Q: What does rev-vdW-DF2 give for the band of the antisymmetric C-H stretch of CH3 bonded to O (2 modes per cell) at the reacting site after the step O-H* + SiMe3(OMe) → O-SiMe2(OMe)* + CH4 on hydroxylated α-cristobalite SiO2(101) (single silanols, 4.9 OH/nm²) (cell area 1.6 nm²) (remark: not checked against measurements; the product may have lower forms)?
A: The infrared intensity I⊥ (per cell, field perpendicular to the surface plane) is 5.0 km/mol.

Task: estimate the PBEsol result for interstitial Be in HfSiO4 [I41/amd] (in the lowest form on its migration path) (remark: not checked against measurements).
Answer: relaxation volume ΔV_rel of the +2 charge state, Fermi energy at the valence band edge 3.9 Å³ and ΔV_rel (q = +2, EF = EC) 11.2 Å³

Task: estimate the r2SCAN+rVV10 result for a shorted capacitor of polar (Pca21) Hf0.5Zr0.5O2 (111) between Pt(111) electrodes (6 cation planes thick, ordered alloy, fcc Pt strained to fit the film, abrupt single-domain model, polarization counted from cubic fluorite, with 1/2 N added for each outermost cation at its top interface, polarized away from the top interface, planes counted from the interface that the polarization points away from) (remark: not checked against measurements; an electrode reconstructed).
Answer: average atoms-in-molecules (AIM) charge per cation in cation layer 1 2.64 e, average atoms-in-molecules (AIM) charge per cation in cation layer 2 2.68 e, average atoms-in-molecules (AIM) charge per cation in cation layer 3 2.67 e, average atoms-in-molecules (AIM) charge per cation in cation layer 4 2.67 e, average atoms-in-molecules (AIM) charge per cation in cation layer 5 2.67 e and average atoms-in-molecules (AIM) charge per cation in cation layer 6 2.58 e

Q: What does r2SCAN give for a Ga atom (bonded to 4 O at 1.81 to 1.89 Å) (the higher in coupling of 2 such) in amorphous InGaZnO_x (In/Ga/Zn molar ratio 1/1/4) (quenched, defect-free, sample ID 5) (remark: such values missed their lab check; a learned potential made the glass)?
A: The C_Q (e²qQ/h) of ⁷¹Ga is 11.7 MHz and the EFG asymmetry parameter η is 0.78.

Q: What does PBEsol on HSE06 geometries give for N on O's site next to Ta on Hf's site in monoclinic HfO2 [P21/c] (charge -1, spin 1/2, on the O site with 4 Hf at a mean 2.20 Å, about C1 symmetry, nucleus: O with 2 Hf at 2.01 to 2.14 Å and 1 Ta at 2.05 Å, 2.05 Å from the atom with the most spin)?
A: The ¹⁷O A_iso is 3.82 MHz, the axial component of the ¹⁷O hyperfine tensor, (A∥ − A_iso)/2 is -3.42 MHz, the ¹⁷O CQ is -1.63 MHz and the atomic spin population (Voronoi partitioning) is 0.044 electrons.

Task: estimate the r2SCAN result for a pair made of a Mg-for-Si substitution and a Ti-for-Si substitution (Mg_Si–Ti_Si) in beta-Si3N4 (spin magnetic moments of 1 and 0 μB in charge states -1 and -2, respectively) (remark: such values missed their lab check).
Answer: effective phonon frequency ħΩ for charge state -1 in the -1/-2 configuration coordinate diagram 58 meV, energy released on relaxing charge state -2 from the equilibrium geometry of charge state -1 to its own 0.76 eV, mean number of phonons emitted (Huang–Rhys factor) on relaxing in charge state -2 from the charge -1 geometry 9.1, effective phonon frequency ħΩ for charge state -2 in the -1/-2 configuration coordinate diagram 74 meV and photoluminescence linewidth at 0 K for recombination of a conduction-band electron with the defect in charge state -1 0.64 eV

Task: estimate the harmonic transition-state theory on optB88-vdW//rev-vdW-DF2 result for the reaction SiH(CH3)3* → Si(CH3)3* + H* on Ni(111) (remark: the same calculation in rev-vdW-DF2 missed its lab check on barriers; the path may rise further; it probably has a faster way to split; only an estimate, as no saddle converged).
Answer: decadic logarithm of the forward rate coefficient in s⁻¹ at 200 °C 8.6, decadic logarithm of the forward rate coefficient in s⁻¹ at 300 °C 9.2, decadic logarithm of the forward rate coefficient in s⁻¹ at 400 °C 9.5, lg(k_rev/s⁻¹) at 300 °C, site-normalised, unit coverages 2.0 and log10 of the reactive sticking probability at 300 °C -1.5

Q: What does r2SCAN+rVV10 give for the etch step (*Si)(*SiH)2SiH + Br2(g) → (*Si)(*SiH)2SiBr + HBr(g) (Br2 replacing H) on H/Si(110) at a coverage of one H on every top-layer Si atom (1.25 nm² surface cell) (remark: its k-points omit Γ, so the gap may be too wide)?
A: The energy of the highest occupied state of the initial slab, referenced to vacuum is -5.31 eV, the pre-reaction lowest unoccupied energy level of the slab with respect to vacuum is -3.23 eV, the highest occupied eigenvalue of the reacted slab, referenced to the vacuum level, with no gas-phase products present is -5.47 eV and the lowest unoccupied orbital energy ε_LUMO of the slab relative to E_vac (post-step, any volatile product removed) is -3.39 eV.

Q: What does r2SCAN+rVV10 + harmonic transition-state theory on rescaled r2SCAN geometries and vibrations give for B interstitial migration in AuAl2 [Fm-3m, cubic] (B replacing Au at rest, the Au atom kicked out, gas reference B2H6 and H2 at 1 bar each, dilute, no compounds formed) (remark: not checked against measurements; the lowest interstitial has a host atom off its site, which may take a high barrier to reach; the barrier differs much at the rougher settings that chose the path)?
A: The base-10 logarithm of the permeability in atoms per meter per second at 100 °C is -13.8, the base-10 logarithm of the permeability in atoms per meter per second at 400 °C is 5.1 and the base-10 logarithm of the permeability in atoms per meter per second at 800 °C is 14.0.

Q: What does RPBE at r2SCAN's lattice give for a pair made of a B-for-Al substitution and a vacant N site (B_Al–Va_N) in w-AlN (charge +2, Cs symmetry, local vibrational mode: the 2nd highest of 2)?
A: The harmonic vibrational frequency is 965 cm^-1.

Task: estimate the RPBE//r2SCAN+rVV10 result for the etch step *In + *OH + HBr(g) → *In-Br + H2O(g) (HBr turning OH into H2O) on hydroxylated bixbyite In2O3(111), with 3.4 bridging OH per nm² (1.78 nm² cell) (remark: not checked against measurements).
Answer: net energy change from isolated reactants to isolated products -0.50 eV, energy of reaction for the most favourable site examined, with reactants and products at infinite separation -1.04 eV and E(adsorbed products) − E(separated reactants) -1.05 eV

Q: What does RPBE on rescaled PBEsol geometries give for an A-step kink (close-packed edge, square microfacet) on (111) terraces of Al [Fm-3m, cubic] (from the unreconstructed (659) vicinal surface, kink spacing 9.9 Å, terrace width 9.4 Å) (remark: the same calculation in r2SCAN+rVV10 missed its lab check; not converged with the slab's thickness or the k-mesh)?
A: The kink energy is 52 meV, the mean thermal kink spacing x0 (independent-kink estimate, 25 °C) is 1.4 nm, the mean thermal kink spacing x0 (independent-kink estimate, 200 °C) is 0.80 nm and the mean thermal kink spacing x0 (independent-kink estimate, 400 °C) is 0.63 nm.